Computed values

According to r²SCAN, diffusion of the pair of substitutional Sn and a vacancy on Si sites in bulk C11b WSi2 (remark: not checked against measurements) has a migration energy of 0.94 eV.
According to RPBE on r2SCAN geometries, Ir migration by the interstitial mechanism in RuSi (space group Pm-3m) (remark: not checked against measurements) has a migration energy for three-dimensional diffusion of 0.57 eV, a dissolution energy of Ir at the rate-limiting saddle point (reference: bulk iridium) of 7.46 eV, an energy cost of the true interstitial over the most stable form, where it replaces a host atom on its site of 0.00 eV and an interstitial migration energy E_m along a path that never takes a substitutional site of 0.60 eV.
At the r²SCAN level, vacancy-mediated K diffusion in AlNi (space group Pm3̄m) (substitutional on the Ni site, paired with V_Ni) (remark: not checked against measurements; an upper bound; activation energies built on it missed their lab check) shows a migration energy for three-dimensional diffusion of 2.85 eV and a highest transition-state energy among the impurity hops, referenced to the ground-state impurity–vacancy complex of 0.21 eV.
According to PBEsol on r2SCAN geometries, vacancy-mediated Sc diffusion in CTa₂ (space group P3̄m1) (substitutional on the Ta site, paired with V_Ta) (remark: not checked against measurements; activation energies built on it missed their lab check) has a migration energy in the (001) plane of 3.65 eV, an E_m (3D), upper bound of 6.16 eV and a highest transition-state energy among the impurity hops, referenced to the ground-state impurity–vacancy complex of 3.34 eV.
At the RPBE on r2SCAN geometries level, vacancy-mediated Al diffusion in NV (space group P6̄m2) (initial configuration Al on N site plus V(N), ground-state pair has Al shifted to the V site) (remark: not checked against measurements; a structure wasn't relaxed in its final electronic state; an upper bound; activation energies built on it missed their lab check) shows a migration energy in the (001) plane of 2.75 eV, an E_m (3D), upper bound of 2.99 eV and a highest transition-state energy among the impurity hops, referenced to the ground-state impurity–vacancy complex of 1.77 eV.
According to GGA-PBEsol, Pt migration by the vacancy mechanism in rock-salt ZrN (space group Fm-3m) (path: the lowest for long-range travel, on Zr's site, paired with a vacancy of Zr) (remark: not checked against measurements) has a migration barrier of 3.24 eV, a migration volume (positive if pressure raises the barrier) of 3.5 Å³, a dE_m/dε for in-plane biaxial strain, (001) plane (ε > 0 in tension, min. over orientations) of -144 meV/%, a strain derivative of the migration barrier for biaxial strain in the (001) plane (tensile positive), maximum over orientations of -63 meV/%, a (∂E_m/∂ε)_min over orientations, uniaxial stress along [100], tension positive of -68 meV/% and a maximum strain derivative of the migration barrier over orientations, uniaxial stress along [100] (tensile strain positive) of 0 meV/%.
According to GGA-PBEsol, diffusion of the N self-interstitial along the Σ5 (001) twist grain boundary in rock-salt TiN (remark: not checked against measurements) has an activation energy for migration along [310] of 1.95 eV, an activation energy for migration along [1̄30] of 1.95 eV, a lowest activation energy for migration along the boundary minus that in the bulk of 1.18 eV and a migration barrier in the easiest direction minus the bulk's, plus the segregation energy of -4.36 eV.
According to RPBE, diffusion of the pair of substitutional O and a vacancy on N sites along the (0001) twin boundary in WC-type TaN (remark: not checked against measurements) has an activation energy for migration along [112̄0] of 3.33 eV, an activation energy for migration along [1̄100] of 3.33 eV, a lowest activation energy for migration along the boundary minus that in the bulk of -0.19 eV and a migration barrier in the easiest direction minus the bulk's, plus the segregation energy of -1.98 eV.
According to r²SCAN, vacancy-mediated Cu diffusion in Al₃Ru₂ (space group I4/mmm) (substitutional on the Al site, paired with V_Al) (remark: not checked against measurements; an upper bound; activation energies built on it missed their lab check) has a migration energy in the (001) plane of 0.91 eV, an E_m (3D), upper bound of 2.61 eV and a highest transition-state energy among the impurity hops, referenced to the ground-state impurity–vacancy complex of 0.40 eV.
At the GGA-PBEsol level, diffusion of the pair of substitutional Cu and a vacancy on Al sites in bulk CsCl-type RhAl (remark: not checked against measurements) shows a migration energy of 2.51 eV.
At the RPBE on r2SCAN geometries level, vacancy-mediated Ag diffusion in AlCV₂ (space group P6₃/mmc) (substitutional on the Al site, paired with V_Al) (remark: not checked against measurements; activation energies built on it missed their lab check) shows a migration energy in the (001) plane of 0.72 eV and a highest transition-state energy among the impurity hops, referenced to the ground-state impurity–vacancy complex of 0.66 eV.
At the RPBE level, diffusion of the Ru vacancy along the coincidence interface of RuAl(110) with O-terminated α-quartz SiO2(0001) (surface cell ratio 10:6, misorientation 0°, ε1 = 1.1% and ε2 = -1% in SiO₂) (remark: the same calculation in r2SCAN missed its lab check; an idealized interface; not relaxed in its magnetic state; may depend on the cell's width; the interface was relaxed in a higher electronic state) shows an activation energy for migration along [11̄0] of 2.52 eV, a lowest activation energy for migration along the boundary minus that in the bulk of 0.56 eV and a migration barrier in the easiest direction minus the bulk's, plus the segregation energy of -2.10 eV.
According to rev-vdW-DF2, diffusion of the Co vacancy along the coincidence interface of B20 CoSi(001) with two sheets of graphene (4:15 surface unit cell match, twist angle 15°, graphene strain 0.8% and -3%) (remark: the same calculation in r2SCAN missed its lab check; an idealized interface; not relaxed in its magnetic state; the interface was relaxed in a higher electronic state) has an activation energy for migration along [100] of 1.76 eV.
At the optB86b-vdW on r2SCAN geometries level, vacancy-mediated K diffusion in Al₃Ni₂ (space group P3̄m1) (substitutional on the Al site, paired with V_Al) (remark: not checked against measurements; an upper bound; activation energies built on it missed their lab check) shows a migration energy in the (001) plane of 3.23 eV and an E_m (3D), upper bound of 3.92 eV.
At the PBEsol on r2SCAN geometries level, vacancy-mediated In diffusion in RhSi (space group Pnma) (Si-substitutional, in a pair with V_Si, axes chosen so that c > a > b) (remark: not checked against measurements; activation energies built on it missed their lab check) shows an E_m along [010] of 1.31 eV, an E_m (3D), upper bound of 2.57 eV and a highest transition-state energy among the impurity hops, referenced to the ground-state impurity–vacancy complex of 0.65 eV.
At the optB86b-vdW on r2SCAN geometries level, Ni interstitial migration in CNTi₂ (space group I4₁/amd) (atomically ordered alloy) (remark: not checked against measurements) shows an E_m along [100] of 1.26 eV, a migration energy for three-dimensional diffusion of 1.45 eV and a dissolution energy of Ni at the rate-limiting saddle point (reference: bulk nickel) of 6.50 eV.